Simulation summary

Crystal & Symmetry & Theory & Density of states within about 0.2 eV of the Fermi level [states/eV per atom] & Mean Fermi velocity [10⁵ m/s] \\
\hline
intermetallic HfCrFe$_{2}$ & P4/mmm & PW91 & 1.086 & 2.117 \\